formula & symmetry & system & method & remark & result \\
\hline
wurtzite ZnO & P63mc & Ag on Zn's site next to interstitial Li, charge +1, spin 1/2, about Cs symmetry & PBEsol on HSE06 geometries & - & combined contribution of all silver atoms to the net spin magnetisation 0.28 electrons; combined contribution of all lithium atoms to the net spin magnetisation 0.00 electrons; combined contribution of all oxygen atoms to the net spin magnetisation 0.62 electrons; combined contribution of all zinc atoms to the net spin magnetisation 0.11 electrons \\
β-trisilicon tetranitride & - & interstitial Ag atom (Ag$_{i}$), -2 charge state, S = 1/2, symmetry close to Cs & DD-PBE0 on HSE06 geometries & this charge is never the stable one & combined contribution of all silver atoms to the net spin magnetisation 0.15 electrons; combined contribution of all nitrogen atoms to the net spin magnetisation 0.35 electrons; combined contribution of all silicon atoms to the net spin magnetisation 0.49 electrons \\